At the r²SCAN with HSE06 band edges level, RuZr/a-SiO2 (remark: a learned potential made the glass; doubtful) shows a hole barrier of 5.495 eV.